DFT results

[GGA-PBEsol] NiCo2Se4 [Fd-3m, #227], lattice fixed to that of NiCo2S4: density of states N(E) averaged over approximately EF ± 0.4 eV = 0.328 states/eV per atom
[PW91] Fe3C (triiron carbide) [Pnma, #62]: density of states N(E) averaged over approximately EF ± 0.4 eV = 0.958 states/eV per atom, degree of spin polarisation around EF = -5.57 %, largest local spin magnetic moment μ_spin = 1.852 μB
[GGA-PBEsol] InCuO [Cmme, #67]: density of states N(E) averaged over approximately EF ± 0.4 eV = 0.156 states/eV per atom
[PW91] SrCaPt6O8 [Pm-3, #200]: density of states N(E) averaged over approximately EF ± 0.4 eV = 0.218 states/eV per atom
[r²SCAN] GeSi3C3Sn [Pm], +1.5% uniaxial strain along [001]: density of states N(E) averaged over approximately EF ± 0.4 eV = 0.082 states/eV per atom, E_strained − E_unstrained = 2.765 meV/atom, uniaxial tensile stress (negative in compression) = 4.208 GPa
[GGA-PBE] Ti8CN3 [C222], +2.4% biaxial strain in the (001) plane: density of states N(E) averaged over approximately EF ± 0.4 eV = 0.534 states/eV per atom
[GGA-PBE] ordered W0.375Mo0.625N [C2/m, #12] (remark: doubtful: the cells may differ in a second way, such as a distortion that only some of them made, so their differences needn't come from the stated change): density of states N(E) averaged over approximately EF ± 0.4 eV = 0.444 states/eV per atom, ΔE vs. Cm order = 10.68 meV/atom
[GGA-PBEsol] AuAg2CuIn12 [Pmm2, #25], -0.8% isotropic strain within the (100) plane: density of states N(E) averaged over approximately EF ± 0.4 eV = 0.343 states/eV per atom, mean biaxial stress (tension positive) = -0.580 GPa